With r²SCAN, we obtain for orthorhombic AlBO4Sn [Pnma] an ε∞ of 4.05, an ε0 − ε∞ of 7.70, an index of refraction of 2.01, a n_max − n_min of 0.172, a below-gap reflectance of 0.113 and an optical polarizability of 9.58 Å³ per formula unit.
Calculations on GeO [P212121] with r²SCAN (remark: without LO-TO splitting) yield a highest-frequency Γ mode without LO–TO splitting of 661 cm⁻¹.
Calculations on CaZnP [C2/m] (at 600 K) with r²SCAN yield a frequency at which the normalised accumulated lattice thermal conductivity reaches 50% of 61 cm⁻¹ and a frequency at which the normalised accumulated lattice thermal conductivity reaches 90% of 173 cm⁻¹.
Calculations on monoclinic yttrium scandium nitride Y5ScN6 [C2/m] with r2SCAN + SOC (remark: The undoped crystal's own electrons and holes change the coefficient by 10 μV/K or more up to 10¹⁸ per cm³ at 600 K and up to 10¹⁹ at 900 K, and the second set's often at heavier doping and lower temperature too. Those values, of which some even have their sign reversed, hang on the gap, and on giving electrons and holes the same relaxation time. r2SCAN usually makes a gap too narrow. HSE06 gives these bands a gap of 1.05 eV) yield an electrical conductivity per relaxation time σ/τ of the undoped material in its most conductive direction at room temperature of 0.00011 ×10¹⁸ per Ω m s, an electrical conductivity per relaxation time σ/τ of the undoped material in its most conductive direction at 600 K of 0.056 ×10¹⁸ per Ω m s, an electrical conductivity per relaxation time σ/τ of the undoped material in its most conductive direction at 900 K of 0.58 ×10¹⁸ per Ω m s, an undoped electrical conductivity over relaxation time along the second principal axis at room temperature of 0.00011 ×10¹⁸ per Ω m s, an undoped electrical conductivity over relaxation time along the second principal axis at 600 K of 0.055 ×10¹⁸ per Ω m s and an undoped electrical conductivity over relaxation time along the second principal axis at 900 K of 0.57 ×10¹⁸ per Ω m s.
With HSE06 + SOC, we obtain for orthorhombic AgPS [Pnma] a thermopower S (undoped, a direction, 600 K) of 730 uV/K, a thermopower S (undoped, a direction, 900 K) of 548 uV/K, an undoped b-axis Seebeck coefficient at 600 K of -195 uV/K, an undoped b-axis Seebeck coefficient at 900 K of -185 uV/K, an intrinsic Scc(600 K) of 345 uV/K and an intrinsic Scc(900 K) of 273 uV/K.
Calculations on tetragonal Cs-Rb-Ca-Bi compound CsRbCa2Bi2 [P4mm] (T = 300 K) with r2SCAN+rVV10 yield a median group velocity vg of the heat carriers in the most thermally resistive direction of 0.86 km s⁻¹ and a κ-weighted median phonon lifetime for transport along the least conductive direction of 13 ps.
With r2SCAN+rVV10, we obtain for monoclinic In4S2Se3 [C2/m] an In RMS displacement per axis at 0 K of 0.042 Å, a Se RMS displacement per axis at 0 K of 0.045 Å and a S RMS displacement per axis at 0 K of 0.054 Å.
Calculations on Cd2SnSiAs4 [I-4] with r2SCAN and r2SCAN+rVV10 yield a static k value of 15.